Computed values

crystal & theory & remark & Eth (thermochemical, 0 K) [eV] \\
\hline
gas-phase dissociative electron attachment e⁻ + Mg(allyl)2 → Mg(allyl) + allyl⁻ & B2GP-PLYP-D3(BJ)//ωB97X-D3(BJ) & not checked against measurements & 1.72 \\
gas-phase negative ion formation via e⁻ + SiOI → SiI + O⁻ & ωB97M-V//ωB97X-D3(BJ) & not checked against measurements & 4.15 \\